Compound	Space group	System	Functional	Remark	Result
a free-standing (101) film of 6 cation layers cut from tetragonal (P42/nmc) HfO2	-	indexed on a 3.6 × 3.6 × 5.2 Å cell, bare, doped with 2 Dy for Hf and 1 O vacancy per 45 Å² cell, dopants in the outermost cation layer	r2SCAN+rVV10	not checked against measurements; the doped film is only metastable	solution energy (taking up bixbyite Dy2O3 and giving off monoclinic HfO2) -0.875 eV per Dy; change on doping in the vacuum-level step (face near the dopants minus far face) -0.08 eV
B at the coincidence-site interface formed by joining Cu(111) to Ru(0001)	-	energetically preferred interstitial position, 0.72 nm² per solute atom, surface-cell ratio 13:12, rotation angle 16.1°, -2.7% and -2.7% strain applied to Ru	r2SCAN	not checked against measurements; an idealized interface, with no sites tried inside the Ru	segregation energy from an interstitial site in bulk Cu (negative if bound) -1.69 eV
α-SiO2(0001) (quartz, bare siloxane termination + 1.4 adsorbed HF per nm²)	-	removal of one surface atom as H2O(g), surface area of 1.44 nm² per cell	HSE06//r2SCAN+rVV10	not checked against measurements; a rebuilt layer, which a real surface needn't reach; an upper bound	removal energy (at the easiest site found, with any ligands taken from the surface) 5.10 eV
gas-phase reaction cyclo[C(CH2CH3)CH2CH2CH2CH2CH] → cyclo[C(CH2CH3)CH2CH2CH2CHCH] + H	-	-	CCSD(T)//PBE0-D3(BJ)	not checked against measurements	reaction enthalpy at 298 K 349.1 kJ/mol
bare (0001) surface of α-Al2O3	-	Cl atom (in Cl4Mo; bonded to Mo; one of 2 alike) of the adsorbed product of the step MoCl5 → MoCl4* + Cl*, θ = 0.73 nm⁻²	HSE06 ΔSCF on r2SCAN+rVV10 geometries	not checked against measurements; the product may have lower forms	core-level Cl 2p3/2 binding-energy shift (relative to Cl bonded to H in gaseous HCl) -4.12 eV
atomic hydrogen adsorbed on ruthenium (0001) with CH preadsorbed at 13.8 per nm²	-	in-plane cell area 1.02 nm²	r2SCAN+rVV10//rev-vdW-DF2	the same calculation in rev-vdW-DF2 missed its lab check on clean surfaces	formation energy (against H2(g)) -0.23 eV; change in adsorption energy from the clean surface (positive if weaker) 0.50 eV
wurtzite GaN	P63mc, No. 186	P_N center, ground-state configuration in each charge state	DD-r2SCAN	not checked against measurements	relaxation volume (charge 0) 14.3 Å³; slope of the formation energy with tensile biaxial strain in the (001) plane (charge 0) -272 meV/%; slope of the formation energy with tensile strain under uniaxial stress along [100] (charge 0) -92 meV/%
gaseous TiH4	-	name: titanium tetrahydride	binary-encounter-Bethe (BEB) theory on Hartree-Fock orbitals with an ωB97M-V threshold	not checked against measurements; Hartree-Fock's electronic state may differ from DFT's	total electron-impact ionization cross section at 12 eV 0.208 Å²; total electron-impact ionization cross section at 15 eV 1.29 Å²; total electron-impact ionization cross section at 20 eV 2.94 Å²; total electron-impact ionization cross section at 30 eV 4.78 Å²; total electron-impact ionization cross section at 50 eV 5.86 Å²; total electron-impact ionization cross section at 70 eV 5.96 Å²
amorphous HfO2 with 6.7 OH per nm²	-	reaction O-H* + SiMe2(NMe2)2 → O-SiMe2(NMe2)* + HNMe2 (SiMe2(NMe2)2 = bis(dimethylamino)dimethylsilane), 1.19 nm² cell	rev-vdW-DF2//r2SCAN+rVV10	r2SCAN+rVV10 missed its lab check on barriers; one patch of a glass that a learned potential made	activation barrier (from the adsorbed state) 0.56 eV; transition-state energy (relative to the separated reactants) -0.39 eV
In-Ga-Zn oxide (amorphous, 1:3:6 metal atomic ratio)	-	Zn atom (neighbours O at 1.88, 1.88 and 1.90 Å; nearest metal Zn at 2.80 Å; 1.69 Å from the defect) at an O vacancy holding one H (charge 0; as H on metal; the missing O was bonded to 1 Ga and 3 Zn; nearest metals Zn at 1.6 Å, Zn at 1.7 Å, Zn at 1.8 Å, Zn at 3.5 Å and Zn at 3.5 Å)	HSE06 on r2SCAN geometries	a learned potential made the glass; this form is never the stable one in HSE06	net s spin on the atom (in its PAW sphere) -0.001 electrons; net p spin on the atom (in its PAW sphere) 0.008 electrons; net d spin on the atom (in its PAW sphere) 0.012 electrons
clean Mo(110)	-	Ru atom (bonded to 7 C, and to Mo of the surface) of intact adsorbed tricarbonyl(2,3-dimethylbutadiene)ruthenium, θ = 0.89 nm⁻²	r2SCAN ΔSCF on r2SCAN+rVV10 geometries	its lab check passed, but had no case like this; its calibration, in a metal, may not carry over; at best metastable, as a reacted form is lower; less sure for a transition metal in a compound	core-level Ru 3d5/2 binding energy (from the Fermi level, calibrated to one measured line) 280.68 eV
amorphous Si3N4 slab bearing 4.3 NH2 and 4.3 NH per square nanometer of surface	-	band of the rock of NH2 bonded to Si (the lower in wavenumber of 2 such; 4 modes per cell), in-plane cell area of 1.2 nm²	PBEsol	not checked against measurements; one small patch, and a learned potential made the glass; rough, from few k-points	infrared intensity (per cell, summed over both in-plane directions) 610 km/mol
pristine (111) face of Cu2O	-	ordered monolayer of the thiol C6HF5S (R-SH → RS* + H*, R = pentafluorophenyl, H* on a surface anion), 2-molecule cell, 3.23 molecules/nm²	rev-vdW-DF2	this kind of calculation missed its lab check; a non-stoichiometric surface may be more stable; the molecules pull a cation off the surface, and may etch it	monolayer thickness (from the uncoated surface's top atom to the molecules', not counting H) 5.7 Å
metal–ferroelectric–metal stack (P4mm BaTiO3 (001) film, RuO2 (110) electrodes with O termination, short-circuited)	-	11 cation planes thick, ending in TiO2, rutile RuO2 strained to fit the film, abrupt single-domain model	HSE06 band edges on the r2SCAN+rVV10 line-up	this method missed its lab check; sensitive to spin	electron barrier (interface that the polarization points away from) 1.43 eV; electron barrier (interface that the polarization points toward) 1.43 eV; hole barrier (interface that the polarization points away from) 1.86 eV; hole barrier (interface that the polarization points toward) 1.86 eV
the gas-phase reaction Zr(GeH3)(NMe2)3 → Zr(NMe2)3 + GeH3	-	-	a collision-limit estimate on r2SCAN-D4//PBE0-D3(BJ)	not checked against measurements	log10 of an upper bound on the high-pressure rate constant in s⁻¹ (200 °C) -11.3; log10 of an upper bound on the high-pressure rate constant in s⁻¹ (300 °C) -6.1; log10 of an upper bound on the high-pressure rate constant in s⁻¹ (400 °C) -2.5
surface reaction CH3C(CH)CH2_ads → CH3CCH_ads + CH2_ads over Cu(111)	-	-	rev-vdW-DF2	this method missed its lab check	activation barrier from the adsorbed reactant 1.51 eV
GaN/SiO2 heterostructure formed on the polar surfaces of GaN	-	model's 52 O atoms bonded to two Si in the amorphous SiO2 in a stack	PBEsol on HSE06 geometries	atoms' shifts narrowly missed their lab check; one small model of the interface	mean initial-state O 1s binding-energy shift (relative to the mean line inside the amorphous SiO2) 0.04 eV; lowest initial-state O 1s binding-energy shift (relative to the mean line inside the amorphous SiO2) -0.32 eV; highest initial-state O 1s binding-energy shift (relative to the mean line inside the amorphous SiO2) 0.70 eV
surface site with coordination number 5 on α-AlF3(01-12)	-	reaction Al* + 3 F* + 2 HBr(g) → Al vacancy + AlFBr2(g) + 2 HF(g) at a top Al atom (originally bonded to 5 F), surface area of 1.92 nm² per cell	HSE06-D3(BJ)//r2SCAN+rVV10	r2SCAN+rVV10 missed its lab check on which materials etch	overall reaction energy per atom removed 5.50 eV
reaction Co(NO)* → Co* + NO* on Co/Si-terminated CoSi(100) precovered with 15.4 Si per nm²	-	in-plane cell area 1.17 nm²	rev-vdW-DF2	this method puts whole depositions too far uphill; the surface itself rearranges; the layer rearranges into a higher form than its reference, and a lower one may exist	reaction energy (each species adsorbed separately) -0.90 eV
P_Al in Al3Sc(111) (Al/Sc-terminated, site depth 4.9 Å)	-	-	RPBE on rescaled rev-vdW-DF2 geometries	the same calculation in rev-vdW-DF2 missed its lab check on pure metals	substitution energy (P taken from gaseous PH3 minus 3/2 H2, Al returned to solid Al) 0.19 eV
(42-61) twin boundary in MoP with the WC structure	-	-	r2SCAN	not checked against measurements	work of separation to the crystal's plain, relaxed faces 3.22 J/m²; work of cleaving the perfect crystal on the boundary's planes 5.04 J/m²
one K atom on free-standing monolayer 1T-HfS2 with one S vacancy in the upper face	-	-	RPBE on r2SCAN+rVV10 geometries	the same calculation in r2SCAN+rVV10 missed its lab check; a site away from the opening is lower	binding energy (at its deepest site, against the free atom, positive if bound) 2.06 eV; energy relative to an adatom on the pristine sheet (at its deepest site) 0.27 eV
antipolar orthorhombic (Pbca) ZrO2 with Bi on 6.25% of the cation sites and compensating vacancies on 1.56% of the O sites	-	stress-free, one quasi-random Zr30Bi2O63 cell	r2SCAN+rVV10	not checked against measurements	energy relative to the polar Pca21 phase -7.6 meV per formula unit
orthorhombic Rh2Si (rhodium silicide)	Pnma, No. 62	(012) surface plane, outer planes as cut: Rh/Rh/Rh/Rh at depths of 0.0/0.1/0.7/0.8 Å, axes: 5.5 × 3.9 × 7.4 Å	rev-vdW-DF2	not checked against measurements	surface energy (at mid-range chemical potentials) 2.7 J/m²; surface energy (Si-poor limit) 2.5 J/m²; surface energy (Si-rich limit) 2.8 J/m²
amorphous TiO2 with 4.1 OH per nm²	-	reaction O-H* + MoF6 → O-MoF5* + HF (with that O pulled off the surface in the product's settled form), 1.46 nm² cell, gas at 10 Pa	transition-state theory on r2SCAN+rVV10	this method missed its lab check on sticking probabilities; a higher saddle may lie on the way; an unconfirmed saddle; one patch of a glass that a learned potential made; with estimated vibrations	Arrhenius activation energy of the reaction from the adsorbed state (250 °C) 0.59 eV; log10 of the prefactor of the reaction from the adsorbed state in s⁻¹ (250 °C) 14.1; log10 of the rate constant of the reaction from the adsorbed state in s⁻¹ (250 °C) 8.4; log10 of the reverse rate constant in s⁻¹ (250 °C) 11.9; log10 of the reaction probability per collision (250 °C) -1.1
the reaction SiC* → C* + Si* on Ru/Si-terminated CsCl-type RuSi(110)	-	-	RPBE//rev-vdW-DF2	-	activation barrier from the adsorbed reactant 0.71 eV
a-InGaZnO4 at a low density of 5.53 g/cm³	-	O atom (neighbours Zn at 2.02 Å (which has 4 O), In at 2.15 Å (6 O), In at 2.24 Å (6 O), In at 2.31 Å (5 O); 3.21 Å from the defect) at an O vacancy (charge +1; the missing O was bonded to 2 In and 1 Zn; nearest metals In at 2.1 Å, In at 2.1 Å, Zn at 2.7 Å, Zn at 3.6 Å and Zn at 3.7 Å)	r2SCAN	a learned potential made the glass; it may ionize in a larger cell; this form is never the stable one in HSE06	net s spin on the atom (in its PAW sphere) 0.005 electrons; net p spin on the atom (in its PAW sphere) 0.033 electrons
missing O atom near the interface of amorphous HfO2 with amorphous In2O3	-	0.7 Å into the amorphous HfO2 from interface 2, total charge +1, reaction: H in the O vacancy → the vacancy + H on a nearby anion	HISS	one path at one site in one model; may include a change elsewhere in the stack; not checked against measurements	forward barrier 2.12 eV
ferroelectric LiTaO3	R3c	interstitial Si	r2SCAN	-	Bader charge of the Si atom (defect charge +2) 2.42 e
tetragonal TiBaO3	P4mm, No. 99	Zn_Ba center	HSE06	the perfect host is probably unstable at 0 K; the carriers may be the host's own; a charge may not be stable; the host's gap is unsure	transition level above valence band (+3/+2) 0.58 eV; transition level below conduction band (+3/+2) 2.79 eV; transition level above valence band (+2/0) 0.59 eV; transition level below conduction band (+2/0) 2.77 eV
amorphous oxide of Ga and Zn in the atomic ratio 5:1	-	H atom (of a hydroxyl; nearest O at 0.975 and 2.02 Å; its O has Ga at 1.88 Å (which has 4 O), Ga at 2.00 Å (5 O)) at interstitial H (charge -1; as a hydroxyl; nearest metals Ga at 2.4 Å, Ga at 2.6 Å, Ga at 2.6 Å, Ga at 2.8 Å and Zn at 2.8 Å)	r2SCAN	such values missed their lab check, which had only other elements; a learned potential made the glass; it may ionize in a larger cell; metals trap two of the electrons, and in HSE06 such forms are almost never as stable as charge +1; includes a lasting rearrangement of the glass	quadrupole coupling C_Q of ²H 0.262 MHz; field-gradient asymmetry η 0.08
4H-SiC	-	B_C–O_C, ground-state configuration in each charge state	r2SCAN	not checked against measurements	lowest principal value of the elastic dipole (positive if it expands the crystal) (charge -1, Fermi level at the valence band top) -4.9 eV; middle principal value of the elastic dipole (positive if it expands the crystal) (charge -1, Fermi level at the valence band top) 12.2 eV; highest principal value of the elastic dipole (positive if it expands the crystal) (charge -1, Fermi level at the valence band top) 26.0 eV